r2SCAN + spin-orbit coupling run on hexagonal zinc indium sulfide (P3̄m1), holes (remark: The undoped crystal's own electrons and holes change the coefficient by 10 μV/K or more up to 10¹⁹ per cm³ at 600 K and up to 10²⁰ at 900 K, and the second set's often at heavier doping and lower temperature too. Those values, of which some even have their sign reversed, hang on the gap, and on giving electrons and holes the same relaxation time. r2SCAN usually makes a gap too narrow. HSE06 gives these bands a gap of 1.00 eV) finished: Seebeck coefficient S at T = 600 K and doping concentration 1e+18 cm⁻³ = -104 uV/K, Seebeck coefficient S at T = 600 K and doping concentration 1e+19 cm⁻³ = 496 uV/K, Seebeck coefficient S at T = 600 K and doping concentration 1e+20 cm⁻³ = 332 uV/K, Seebeck coefficient S at T = 600 K and doping concentration 1e+21 cm⁻³ = 136 uV/K
HSE06 + spin-orbit coupling run on Au₂K₂P₂Se₆ (C2/m), electrons finished: Seebeck coefficient S at T = 600 K and doping concentration 1e+18 cm⁻³ = -525 uV/K, Seebeck coefficient S at T = 600 K and doping concentration 1e+19 cm⁻³ = -329 uV/K, Seebeck coefficient S at T = 600 K and doping concentration 1e+20 cm⁻³ = -154 uV/K, Seebeck coefficient S at T = 600 K and doping concentration 1e+21 cm⁻³ = -48 uV/K
HSE06 + spin-orbit coupling run on Ca₂Ba₂Sb₂O (I4/mmm), electrons finished: Seebeck coefficient S at T = 600 K and doping concentration 1e+18 cm⁻³ = -418 uV/K, Seebeck coefficient S at T = 600 K and doping concentration 1e+19 cm⁻³ = -228 uV/K, Seebeck coefficient S at T = 600 K and doping concentration 1e+20 cm⁻³ = -83 uV/K
r2SCAN + spin-orbit coupling run on ordered Sn₀.₂₅Ge₀.₇₅S (Pm), electrons (remark: The undoped crystal's own electrons and holes change the coefficient by 10 μV/K or more up to 10¹⁸ per cm³ at 900 K, and the second set's often at heavier doping and lower temperature too. Those values hang on the gap, and on giving electrons and holes the same relaxation time. r2SCAN usually makes a gap too narrow. HSE06 gives these bands a gap of 1.45 eV) finished: Seebeck coefficient S at T = 600 K and doping concentration 1e+18 cm⁻³ = -628 uV/K, Seebeck coefficient S at T = 600 K and doping concentration 1e+19 cm⁻³ = -430 uV/K, Seebeck coefficient S at T = 600 K and doping concentration 1e+20 cm⁻³ = -239 uV/K, Seebeck coefficient S at T = 600 K and doping concentration 1e+21 cm⁻³ = -88 uV/K
HSE06 + spin-orbit coupling run on hexagonal GST (P3̄m1), holes finished: Seebeck coefficient S at T = 600 K and doping concentration 1e+18 cm⁻³ = 26 uV/K, Seebeck coefficient S at T = 600 K and doping concentration 1e+19 cm⁻³ = 53 uV/K, Seebeck coefficient S at T = 600 K and doping concentration 1e+20 cm⁻³ = 111 uV/K, Seebeck coefficient S at T = 600 K and doping concentration 1e+21 cm⁻³ = 16 uV/K
r2SCAN + spin-orbit coupling run on cubic AlLiK₂F₆, electrons finished: Seebeck coefficient S at T = 600 K and doping concentration 1e+18 cm⁻³ = -510 uV/K, Seebeck coefficient S at T = 600 K and doping concentration 1e+19 cm⁻³ = -313 uV/K, Seebeck coefficient S at T = 600 K and doping concentration 1e+20 cm⁻³ = -136 uV/K
r2SCAN + spin-orbit coupling run on Pd₃SrO₄ (Pm3̄n), holes (remark: The undoped crystal's own electrons and holes change the coefficient by 10 μV/K or more up to 10²⁰ per cm³ at 300 K, up to 10²¹ at 600 K and up to 10²¹ at 900 K, and the second set's often at heavier doping and lower temperature too. Those values, of which some even have their sign reversed, hang on the overlap, and on giving electrons and holes the same relaxation time. r2SCAN can close a real gap) finished: Seebeck coefficient S at T = 600 K and doping concentration 1e+18 cm⁻³ = 17 uV/K, Seebeck coefficient S at T = 600 K and doping concentration 1e+19 cm⁻³ = 18 uV/K, Seebeck coefficient S at T = 600 K and doping concentration 1e+20 cm⁻³ = 30 uV/K, Seebeck coefficient S at T = 600 K and doping concentration 1e+21 cm⁻³ = 92 uV/K
r2SCAN + spin-orbit coupling run on Sr2La2MgTi3O12 (P1), electrons finished: Seebeck coefficient S at T = 600 K and doping concentration 1e+18 cm⁻³ = -625 uV/K, Seebeck coefficient S at T = 600 K and doping concentration 1e+19 cm⁻³ = -427 uV/K, Seebeck coefficient S at T = 600 K and doping concentration 1e+20 cm⁻³ = -229 uV/K, Seebeck coefficient S at T = 600 K and doping concentration 1e+21 cm⁻³ = -53 uV/K
HSE06 + spin-orbit coupling run on Ba₂Te₃ (P1̄), holes finished: Seebeck coefficient S at T = 600 K and doping concentration 1e+18 cm⁻³ = 686 uV/K, Seebeck coefficient S at T = 600 K and doping concentration 1e+19 cm⁻³ = 488 uV/K, Seebeck coefficient S at T = 600 K and doping concentration 1e+20 cm⁻³ = 295 uV/K, Seebeck coefficient S at T = 600 K and doping concentration 1e+21 cm⁻³ = 128 uV/K
r2SCAN + spin-orbit coupling run on stannite SnHgCu₂Se₄, holes (remark: The undoped crystal's own electrons and holes change the coefficient by 10 μV/K or more up to 10¹⁹ per cm³ at 300 K, up to 10²⁰ at 600 K and up to 10²⁰ at 900 K, and the second set's often at heavier doping and lower temperature too. Those values, of which some even have their sign reversed, hang on the gap, and on giving electrons and holes the same relaxation time. r2SCAN can close a real gap) finished: Seebeck coefficient S at T = 600 K and doping concentration 1e+18 cm⁻³ = -70 uV/K, Seebeck coefficient S at T = 600 K and doping concentration 1e+19 cm⁻³ = -32 uV/K, Seebeck coefficient S at T = 600 K and doping concentration 1e+20 cm⁻³ = 187 uV/K, Seebeck coefficient S at T = 600 K and doping concentration 1e+21 cm⁻³ = 110 uV/K
r2SCAN + spin-orbit coupling run on β-cadmium orthotellurate, electrons finished: Seebeck coefficient S at T = 600 K and doping concentration 1e+18 cm⁻³ = -404 uV/K, Seebeck coefficient S at T = 600 K and doping concentration 1e+19 cm⁻³ = -213 uV/K, Seebeck coefficient S at T = 600 K and doping concentration 1e+20 cm⁻³ = -71 uV/K
HSE06 + spin-orbit coupling run on VNa₃OS₃ (Cmc2₁), holes finished: Seebeck coefficient S at T = 600 K and doping concentration 1e+18 cm⁻³ = 721 uV/K, Seebeck coefficient S at T = 600 K and doping concentration 1e+19 cm⁻³ = 522 uV/K, Seebeck coefficient S at T = 600 K and doping concentration 1e+20 cm⁻³ = 326 uV/K, Seebeck coefficient S at T = 600 K and doping concentration 1e+21 cm⁻³ = 140 uV/K
HSE06 + spin-orbit coupling run on SrSb₂F₁₂ (P1̄), holes (remark: The holes are so heavy that they may hop rather than move in bands, which the calculation assumes) finished: Seebeck coefficient S at T = 600 K and doping concentration 1e+18 cm⁻³ = 865 uV/K, Seebeck coefficient S at T = 600 K and doping concentration 1e+19 cm⁻³ = 667 uV/K, Seebeck coefficient S at T = 600 K and doping concentration 1e+20 cm⁻³ = 469 uV/K, Seebeck coefficient S at T = 600 K and doping concentration 1e+21 cm⁻³ = 273 uV/K
r2SCAN + spin-orbit coupling run on AlNaSe₂ (I4/mcm), holes finished: Seebeck coefficient S at T = 600 K and doping concentration 1e+18 cm⁻³ = 699 uV/K, Seebeck coefficient S at T = 600 K and doping concentration 1e+19 cm⁻³ = 501 uV/K, Seebeck coefficient S at T = 600 K and doping concentration 1e+20 cm⁻³ = 307 uV/K, Seebeck coefficient S at T = 600 K and doping concentration 1e+21 cm⁻³ = 129 uV/K
r2SCAN + spin-orbit coupling run on LiGaN₄H₈ (P2₁), electrons finished: Seebeck coefficient S at T = 600 K and doping concentration 1e+18 cm⁻³ = -484 uV/K, Seebeck coefficient S at T = 600 K and doping concentration 1e+19 cm⁻³ = -289 uV/K, Seebeck coefficient S at T = 600 K and doping concentration 1e+20 cm⁻³ = -118 uV/K
r2SCAN + spin-orbit coupling run on tungsten aluminum boride (Cmcm), holes (remark: The undoped crystal's own electrons and holes change the coefficient by 10 μV/K or more up to 10²¹ per cm³ at 300 K, up to 10²¹ at 600 K and up to 10²¹ at 900 K, and the second set's often at heavier doping and lower temperature too. Those values, of which some even have their sign reversed, hang on the overlap, and on giving electrons and holes the same relaxation time. r2SCAN can close a real gap. HSE06 gives these bands no gap) finished: Seebeck coefficient S at T = 600 K and doping concentration 1e+18 cm⁻³ = -22 uV/K, Seebeck coefficient S at T = 600 K and doping concentration 1e+19 cm⁻³ = -22 uV/K, Seebeck coefficient S at T = 600 K and doping concentration 1e+20 cm⁻³ = -21 uV/K, Seebeck coefficient S at T = 600 K and doping concentration 1e+21 cm⁻³ = -11 uV/K
HSE06 run on PdSmAs (P6₃mc), holes finished: Seebeck coefficient S at T = 600 K and doping concentration 1e+18 cm⁻³ = -11 uV/K, Seebeck coefficient S at T = 600 K and doping concentration 1e+19 cm⁻³ = -10 uV/K, Seebeck coefficient S at T = 600 K and doping concentration 1e+20 cm⁻³ = -1 uV/K, Seebeck coefficient S at T = 600 K and doping concentration 1e+21 cm⁻³ = 22 uV/K
HSE06 + spin-orbit coupling run on Cs₂Se₃ (Cmc2₁), holes finished: Seebeck coefficient S at T = 600 K and doping concentration 1e+18 cm⁻³ = 749 uV/K, Seebeck coefficient S at T = 600 K and doping concentration 1e+19 cm⁻³ = 551 uV/K, Seebeck coefficient S at T = 600 K and doping concentration 1e+20 cm⁻³ = 353 uV/K, Seebeck coefficient S at T = 600 K and doping concentration 1e+21 cm⁻³ = 157 uV/K
r2SCAN + spin-orbit coupling run on PdNi₃TiZr₂As₄ (Pm), electrons (remark: The undoped crystal's own electrons and holes change the coefficient by 10 μV/K or more up to 10²¹ per cm³ at 300 K, up to 10²¹ at 600 K and up to 10²¹ at 900 K, and the second set's often at heavier doping and lower temperature too. Those values hang on the overlap, and on giving electrons and holes the same relaxation time. r2SCAN can close a real gap. HSE06 gives these bands no gap) finished: Seebeck coefficient S at T = 600 K and doping concentration 1e+18 cm⁻³ = -10 uV/K, Seebeck coefficient S at T = 600 K and doping concentration 1e+19 cm⁻³ = -10 uV/K, Seebeck coefficient S at T = 600 K and doping concentration 1e+20 cm⁻³ = -17 uV/K, Seebeck coefficient S at T = 600 K and doping concentration 1e+21 cm⁻³ = -62 uV/K
r2SCAN + spin-orbit coupling run on Sr₄N₂S (Cmcm), electrons (remark: The undoped crystal's own electrons and holes change the coefficient by 10 μV/K or more up to 10¹⁸ per cm³ at 900 K, and the second set's often at heavier doping and lower temperature too. Those values hang on the gap, and on giving electrons and holes the same relaxation time. r2SCAN usually makes a gap too narrow. HSE06 gives these bands a gap of 1.32 eV) finished: Seebeck coefficient S at T = 600 K and doping concentration 1e+18 cm⁻³ = -448 uV/K, Seebeck coefficient S at T = 600 K and doping concentration 1e+19 cm⁻³ = -256 uV/K, Seebeck coefficient S at T = 600 K and doping concentration 1e+20 cm⁻³ = -101 uV/K
HSE06 + spin-orbit coupling run on AgBa₂Si₃ (Fddd), holes finished: Seebeck coefficient S at T = 600 K and doping concentration 1e+18 cm⁻³ = -36 uV/K, Seebeck coefficient S at T = 600 K and doping concentration 1e+19 cm⁻³ = 9 uV/K, Seebeck coefficient S at T = 600 K and doping concentration 1e+20 cm⁻³ = 202 uV/K, Seebeck coefficient S at T = 600 K and doping concentration 1e+21 cm⁻³ = 72 uV/K
r2SCAN + spin-orbit coupling run on BaSrS2 (R-3m), holes finished: Seebeck coefficient S at T = 600 K and doping concentration 1e+18 cm⁻³ = 702 uV/K, Seebeck coefficient S at T = 600 K and doping concentration 1e+19 cm⁻³ = 504 uV/K, Seebeck coefficient S at T = 600 K and doping concentration 1e+20 cm⁻³ = 314 uV/K, Seebeck coefficient S at T = 600 K and doping concentration 1e+21 cm⁻³ = 160 uV/K
r2SCAN + spin-orbit coupling run on epsilon-bismuth oxide, electrons finished: Seebeck coefficient S at T = 600 K and doping concentration 1e+18 cm⁻³ = -562 uV/K, Seebeck coefficient S at T = 600 K and doping concentration 1e+19 cm⁻³ = -365 uV/K, Seebeck coefficient S at T = 600 K and doping concentration 1e+20 cm⁻³ = -185 uV/K, Seebeck coefficient S at T = 600 K and doping concentration 1e+21 cm⁻³ = -67 uV/K
HSE06 + spin-orbit coupling run on Ag2GeF6 (P21/c), electrons finished: Seebeck coefficient S at T = 600 K and doping concentration 1e+18 cm⁻³ = -493 uV/K, Seebeck coefficient S at T = 600 K and doping concentration 1e+19 cm⁻³ = -298 uV/K, Seebeck coefficient S at T = 600 K and doping concentration 1e+20 cm⁻³ = -124 uV/K